Simulation summary

Q: What does r²SCAN give for B-V2O5 in C2/c?
A: The crystal density is 4.23 g/cm³, the decomposition energy ΔE_d (compound minus competing phases) is 47 meV per atom and the E_coh per atom is 5.79 eV atom⁻¹.
When V2O5 (Pmmn) is measured, the density is 3.35 g/cm³ (298 K). When V2O5 (orthorhombic, Pmmn) is measured, the cohesive energy is 3802 kJ/mol (atomization energy at 0 K).

Task: estimate the r2SCAN+rVV10 result for Cs2Mg4In2P3 in I4/mmm.
Answer: ΔE_f -0.61 eV atom⁻¹

Task: estimate the an independent-particle absorption spectrum (r2SCAN+rVV10, shifted to HSE06's gap) result for RaTeI in C2/m.
Answer: birefringence (λ = 589 nm) 3.753, refractive index n (λ = 589 nm) 5.14 and calculated offset of the absorption edge above E_g 0.03 eV

Task: estimate the r2SCAN+rVV10 result for SrSnSeS in Pmm2.
Answer: ΔE_f -1.43 eV atom⁻¹